Zn8SeTe7 (Pmm2) by HISS → calculated VBM–CBM gap 2.34 eV
intermetallic Mg3Co4Ga (P4/mmm) by MACE-MPA-0 (machine-learned potential) → atomic volume 13.6 Å3/atom
Bi2O2S (Pnnm) by GGA-PBEsol → E_onset (α = 10 μm⁻¹) 1.974 eV, reflectivity at 589 nm 38.97 %, real refractive index (589 nm) 4.227, extinction coefficient κ (λ = 589 nm) 0.618, real refractive index (193 nm) 1.237, extinction coefficient κ (λ = 193 nm) 2.007
UCo2Ni2Sn (Imm2) by GGA-PBEsol → distance from tin to the furthest atom in its first coordination sphere 2.998 angstrom
AgNbS3 (P21/m) by DFT-LDA → density of states N(E) averaged over approximately EF ± 0.2 eV 0.100 states/eV per atom
BiAlCl6 (R-3) by vdW-DF-cx → Voigt–Reuss–Hill shear modulus 20.91 GPa, modulus of elasticity (Hill average) 52.82 GPa, c11 64.43 GPa, c12 19.30 GPa, c13 25.90 GPa
YLuN2 (yttrium lutetium nitride) (P-3m1), P = 12 GPa by optB88-vdW → atomic volume 13.2 Å3/atom
SnNS3 (R-3), ε_[11-20] = -1.2%, uniaxial by r²SCAN+rVV10 → density of states N(E) averaged over approximately EF ± 0.2 eV 0.224 states/eV per atom, energy relative to the unstrained structure 0.182 meV per atom, uniaxial stress (+ tensile, − compressive) -0.179 GPa
Y2SiCrO8 (I-4), cell parameters taken from Y2SiMoO8 by r²SCAN → CBM effective mass 3.22 m_0
intermetallic TiMo (C2/m) by GGA-PBEsol → E_form -0.13 eV per atom
intermetallic Ti3IrCo2 (P-3m1) by TASK → magnetization M 0.44 μB per atom
intermetallic Ta6NbMo5 (Immm) by GGA-PBEsol → atomic volume 16.5 Å3/atom